Simulation summary

- N-substituted SrTiO3 perovskite (2 N replacing O, 1 O vacancy, 4-f.u. cell), most favorable arrangement found, cell and ions relaxed, space group P1, referred to pseudo-cubic axes a ≤ b ≤ c: DFT-PBEsol (remark: the same calculation in PBEsol on the r2SCAN+rVV10 structure missed its lab check) aa component of the electronic dielectric tensor 5.97, optical dielectric constant along the b axis 6.34, cc component of the high-frequency dielectric tensor ε_∞ 6.18
- a (110) superlattice of rutile TiO2 and HfO2, 2 and 2 cation planes in turn, stress-free, space group P-1, the ideal rutile cell's axes a ≤ b: DFT (LDA) (remark: the same calculation in PBEsol on the r2SCAN+rVV10 structure missed its lab check) aa component of the electronic dielectric tensor 5.44, optical dielectric constant along the b axis 5.40, cc component of the high-frequency dielectric tensor ε_∞ 6.36
- TiO2 anatase, (100) film at +0.5% biaxial strain, space group Imma, the ideal anatase cell's axes: PBEsol on r²SCAN+rVV10 geometries (remark: this method missed its lab check) aa component of the electronic dielectric tensor 6.93, optical dielectric constant along the b axis 6.82, cc component of the high-frequency dielectric tensor ε_∞ 6.29
- perovskite-type NaTaO3, (001) film at -3% biaxial strain, space group Pna21, pseudocubic axes a ≤ b: DFT (LDA) (remark: the same calculation in PBEsol on the r2SCAN+rVV10 structure missed its lab check) aa component of the electronic dielectric tensor 5.28, optical dielectric constant along the b axis 5.28, cc component of the high-frequency dielectric tensor ε_∞ 5.24
- Ruddlesden-Popper Sr2TiO4 supercell (4 f.u.) in which Ca replaces 4 of the Sr atoms, lowest arrangement found, stress-free, space group P-421m, the ideal Ruddlesden-Popper cell's axes a ≤ b: PBEsol on r²SCAN+rVV10 geometries (remark: this method missed its lab check) aa component of the electronic dielectric tensor 5.14, optical dielectric constant along the b axis 5.14, cc component of the high-frequency dielectric tensor ε_∞ 4.84
- perovskite-type CdTiO3, stress-free, space group Pna21, pseudocubic axes a ≤ b ≤ c: PBEsol on r²SCAN+rVV10 geometries (remark: this method missed its lab check) aa component of the electronic dielectric tensor 7.22, optical dielectric constant along the b axis 7.22, cc component of the high-frequency dielectric tensor ε_∞ 6.98
- rutile TiO2 supercell (8 formula units) with 2 In and 1 W substituting for Ti atoms, most stable arrangement identified, unstressed, Imm2 (No. 44), ideal rutile frame with a ≤ b: r²SCAN+rVV10 (remark: not checked against measurements; from finite fields, so perhaps 2-3% low) aa component of the electronic dielectric tensor 5.13, optical dielectric constant along the b axis 5.13, cc component of the high-frequency dielectric tensor ε_∞ 5.84
- perovskite-type SrTiO3, (110) film at +0.5% biaxial strain, space group Cc, pseudocubic axes a ≤ b: DFT-PBEsol (remark: the same calculation in PBEsol on the r2SCAN+rVV10 structure missed its lab check) aa component of the electronic dielectric tensor 6.12, optical dielectric constant along the b axis 6.12, cc component of the high-frequency dielectric tensor ε_∞ 5.98
- rutile TiO2, epitaxial (001) film, 50% of the misfit to IrO2 accommodated elastically, space group P42/mnm, undistorted rutile axes with a ≤ b: DFT-PBEsol (remark: the same calculation in PBEsol on the r2SCAN+rVV10 structure missed its lab check) aa component of the electronic dielectric tensor 7.49, optical dielectric constant along the b axis 7.49, cc component of the high-frequency dielectric tensor ε_∞ 8.76
- rutile TiO2 supercell (16 formula units) with 1 N and 1 F substituting for O atoms, lowest arrangement found, stress-free, space group Fmm2, the ideal rutile cell's axes a ≤ b: PBEsol on r²SCAN+rVV10 geometries (remark: this method missed its lab check) aa component of the electronic dielectric tensor 7.25, optical dielectric constant along the b axis 7.25, cc component of the high-frequency dielectric tensor ε_∞ 8.61
- Al-doped rutile TiO2 with 1 Al replacing Ti and 1 interstitial H per 8 formula units, lowest-energy arrangement considered, (101) film with in-plane lattice parameters fixed to those of RuO2, SG P1, axes as in ideal rutile: DFT-PBEsol (remark: the same calculation in PBEsol on the r2SCAN+rVV10 structure missed its lab check; for one orientation of the dopants) aa component of the electronic dielectric tensor 6.68, optical dielectric constant along the b axis 6.42, cc component of the high-frequency dielectric tensor ε_∞ 7.53
- Ruddlesden-Popper phase Sr2TiO4, film orientation: (001), biaxial strain: +1%, space group: I4/mmm, axes: ideal Ruddlesden-Popper cell with a ≤ b: DFT (LDA) (remark: the same calculation in PBEsol on the r2SCAN+rVV10 structure missed its lab check) aa component of the electronic dielectric tensor 5.11, optical dielectric constant along the b axis 5.11, cc component of the high-frequency dielectric tensor ε_∞ 4.86
- anatase TiO2 with 2 Sr for Ti and 2 O vacancies in 8 formula units, lowest arrangement found, stress-free, space group P-1, the ideal anatase cell's axes a ≤ b: DFT-PBEsol (remark: the same calculation in PBEsol on the r2SCAN+rVV10 structure missed its lab check; the anatase cell is probably only metastable; the anatase cell is partly reconstructed) aa component of the electronic dielectric tensor 4.43, optical dielectric constant along the b axis 4.13, cc component of the high-frequency dielectric tensor ε_∞ 4.60
- perovskite-type BaTiO3, R3m phase, (110) film, biaxial strain of 0%, a ≤ b in pseudocubic notation: DFT-PBEsol (remark: the same calculation in PBEsol on the r2SCAN+rVV10 structure missed its lab check) aa component of the electronic dielectric tensor 5.97, optical dielectric constant along the b axis 5.97, cc component of the high-frequency dielectric tensor ε_∞ 5.98
- rutile TiO2 with 2 La for Ti and 1 O vacancy in 8 formula units, lowest arrangement found, (110) film at -2% biaxial strain, space group P1, the ideal rutile cell's axes a ≤ b: PBEsol on r²SCAN+rVV10 geometries (remark: this method missed its lab check; the rutile cell is probably only metastable; the rutile cell is partly reconstructed; for one orientation of the dopants) aa component of the electronic dielectric tensor 4.97, optical dielectric constant along the b axis 5.03, cc component of the high-frequency dielectric tensor ε_∞ 5.39
- SrTiO3 (perovskite, 8 f.u. cell, 4 Ca in place of Sr), (110)-oriented film, -2% biaxial epitaxial strain, one SQS supercell, Pm symmetry, a_pc ≤ b_pc: DFT-PBEsol (remark: the same calculation in PBEsol on the r2SCAN+rVV10 structure missed its lab check; for one orientation of the dopants) aa component of the electronic dielectric tensor 6.05, optical dielectric constant along the b axis 5.63, cc component of the high-frequency dielectric tensor ε_∞ 6.09
- perovskite-phase SrTiO3 with La occupying 4 of the Sr sites and Sc occupying 4 of the Ti sites in 8 formula units, SQS, no configurational averaging, zero stress, space group: P1, pseudocubic axes: a ≤ b ≤ c: DFT-PBEsol (remark: the same calculation in PBEsol on the r2SCAN+rVV10 structure missed its lab check) aa component of the electronic dielectric tensor 5.36, optical dielectric constant along the b axis 5.37, cc component of the high-frequency dielectric tensor ε_∞ 5.44
- TiO2 rutile with mixed substitutional and interstitial Be doping (1 Ti-site Be and 1 Be_i per 8 f.u.), lowest in energy of the arrangements tried, relaxed to σ_ij = 0, P1 space group, indexed on the ideal rutile cell with a ≤ b: PBEsol on r²SCAN+rVV10 geometries (remark: this method missed its lab check; the rutile cell is partly reconstructed) aa component of the electronic dielectric tensor 6.40, optical dielectric constant along the b axis 6.38, cc component of the high-frequency dielectric tensor ε_∞ 7.19
- rutile TiO2 with 2 Ti replaced by Sc and 1 oxygen vacancy in a supercell of 8 formula units, lowest-energy ordering sampled, (001) thin film, biaxial misfit strain of -2%, Imm2 structure, undistorted rutile axes labeled so that a ≤ b: PBEsol on r²SCAN+rVV10 geometries (remark: this method missed its lab check) aa component of the electronic dielectric tensor 5.87, optical dielectric constant along the b axis 5.87, cc component of the high-frequency dielectric tensor ε_∞ 6.45
- perovskite LaAlO3, (001) film at +3% biaxial strain, space group Imma, pseudocubic axes a ≤ b: DFT-PBEsol (remark: the same calculation in PBEsol on the r2SCAN+rVV10 structure missed its lab check) aa component of the electronic dielectric tensor 4.82, optical dielectric constant along the b axis 4.83, cc component of the high-frequency dielectric tensor ε_∞ 4.64
- rutile TiO2 with 2 La for Ti and 2 interstitial Li in 8 formula units, lowest arrangement found, stress-free, space group Ima2, the ideal rutile cell's axes a ≤ b: DFT-PBEsol (remark: the same calculation in PBEsol on the r2SCAN+rVV10 structure missed its lab check) aa component of the electronic dielectric tensor 5.15, optical dielectric constant along the b axis 5.15, cc component of the high-frequency dielectric tensor ε_∞ 5.31
- periodic stack of TiO2 and SiO2 (101) layers sharing one rutile lattice, space group P21, 1 then 3 cation planes repeated, stress-free, crystal axes of the rutile prototype: PBEsol on r²SCAN+rVV10 geometries (remark: this method missed its lab check) aa component of the electronic dielectric tensor 4.61, optical dielectric constant along the b axis 4.66, cc component of the high-frequency dielectric tensor ε_∞ 4.79
- anatase TiO2/SiO2 (100) superlattice, 1 and 1 cation planes in turn, stress-free, space group P21/m, the ideal anatase cell's axes: DFT (LDA) (remark: the same calculation in PBEsol on the r2SCAN+rVV10 structure missed its lab check) aa component of the electronic dielectric tensor 4.92, optical dielectric constant along the b axis 5.05, cc component of the high-frequency dielectric tensor ε_∞ 4.73
- periodic stack of TiO2 and ZrO2 (100) layers sharing one rutile lattice, space group P2, 3 then 1 cation planes repeated, stress-free, crystal axes of the rutile prototype: DFT (LDA) (remark: the same calculation in PBEsol on the r2SCAN+rVV10 structure missed its lab check) aa component of the electronic dielectric tensor 6.66, optical dielectric constant along the b axis 6.72, cc component of the high-frequency dielectric tensor ε_∞ 7.54